Calculated properties

Crystal; Theory; Remark; d_Si–C of the adsorbed species [Å]; Longest C-C bond length in the adsorbate [Å]
CH(SiI)CHCHCHCH ring adsorbed on Si/Ti-terminated Ti5Si3(0001); rev-vdW-DF2; "the program warned about an electronic state; some starts fell apart, so it may be short-lived"; 1.95; 1.55